Calculated properties

BPO4 in I222 by LDA (remark: doubtful) -> hole mass (harmonic mean over directions) 3.402 m_e
BaTiO2S in Pm, -2.4% strain along [010], no Poisson relaxation by HSE06 -> calculated band gap 2.8 eV
ordered In0.5Ga1.5O3 in Cm, (100) in-plane biaxial strain of +3.6%, no out-of-plane cell relaxation by PBE (remark: doubtful) -> energy relative to the unstrained cell 26.28 meV/atom
Hf2CN in R-3m, -1% equibiaxial strain in (0001) by MACE-MPA-0 (machine-learned potential) -> energy relative to the unstrained cell 4.587 meV/atom, mean in-plane stress, positive in tension -6.223 GPa
Pb2SbF in P4/mmm, on the lattice of Ba2SbF by PBEsol -> mean distance to the nearest neighbour 2.925 Å, mean distance from the Pb site to its 2 nearest neighbours 2.719 Å
SnPtSe4 in P-3m1, +1.5% strain along [11-20], no Poisson relaxation by LDA -> density of states within about 0.2 eV of the Fermi level 0.199 states/eV per atom
ordered Ba0.5Sr0.5TiO3 in Pmm2 by r²SCAN (remark: doubtful: it includes the strain energy of another functional's geometry) -> formation energy -3.5 eV/atom
LaNbS4 in Cm, P = 0.5 GPa by PBE+D3(BJ) -> lattice constant a 11.40 Å, lattice constant b 3.592 Å, lattice constant c 6.702 Å, density 4.490 g/cm³, mean distance to the nearest neighbour 2.497 Å, shortest distance from Nb to its first shell of neighbours 2.391 Å
BeZnS2 in P3m1 by PBE (remark: without LO-TO splitting) -> highest zone-center phonon 550 cm-1
ZrSSe, sheet, on the lattice of SnSSe by PET-OMAD-S (machine-learned potential) (remark: without LO-TO splitting) -> highest zone-center phonon 312 cm-1
GeBiSb3S7 in P3m1, P = 0.5 GPa by PBE0@PBE -> calculated smallest direct gap 1.317 eV
Ag2VNbO6 in Fm-3m, at the lattice parameters of Na2VNbO6 by LDA -> hole mass (harmonic mean over directions) 1.522 m_e